Simulation summary

As measured, VC (Fm-3m) has a superconducting temperature of 3.2 K (NaCl type, after C+ ion implantation). When rock-salt VC [Fm-3m] (spin-orbit: if heavy) is calculated with isotropic Eliashberg theory in r2SCAN, the isotropic Migdal–Eliashberg critical temperature is 18.1 K.
When HgSn<sub>3</sub>SbAs [#11] is calculated with isotropic Eliashberg theory in r2SCAN, the isotropic Migdal–Eliashberg critical temperature is 5.0 K.
In the lab, Tl2Pb (phase not stated) shows a superconducting temperature of 3.75 K (electrical and magnetic measurement). We ran Eliashberg theory (on r2SCAN's linear response, with PBEsol's spin-orbit correction) on Tl<sub>2</sub>Pb [#164] (spin-orbit: if heavy) and found that its isotropic Migdal–Eliashberg critical temperature is 3.7 K, its superconducting transition temperature from anisotropic Eliashberg theory in r2SCAN, including any correction for spin-orbit coupling is 3.9 K, its electron-phonon coupling constant λ is 1.22, its logarithmic average phonon frequency ω<sub>log</sub> in r2SCAN, including any spin-orbit correction is 3.8 meV, its linear specific heat coefficient γ<sub>el</sub> (r2SCAN, incl. any SOC correction) is 6.07 mJ/(mol K²) and its clean-limit λ<sub>L</sub> (r2SCAN, SOC-corrected where applicable) is 50 nm.
When Li2AlB2 [R-3m] (spin-orbit: if heavy) is calculated with isotropic Eliashberg theory in r2SCAN, the isotropic Migdal–Eliashberg critical temperature is 9.9 K.